Computed values

According to r2SCAN, ScNbSn [P63/mmc] has a ρ_calc of 6.95 g/cm^3, a formation energy with respect to competing phases of 294 meV atom⁻¹, a crystal binding energy relative to isolated atoms of 4.79 eV per atom and a density of states at the Fermi level of 0.22 per eV per atom. According to r2SCAN+rVV10, KLiAl2Sb2 [P-6m2] has a ρ_calc of 3.47 g/cm^3, a formation energy with respect to competing phases of 60 meV atom⁻¹ and a crystal binding energy relative to isolated atoms of 3.02 eV per atom. According to PBEsol, Sc2HfSe4 [C2/m] has a ρ_calc of 6.47 g/cm^3 and a density of states at the Fermi level of 0.38 per eV per atom. At the r2SCAN level, LaInSiS4 [Pna21] shows a ρ_calc of 3.62 g/cm^3 and a crystal binding energy relative to isolated atoms of 4.61 eV per atom.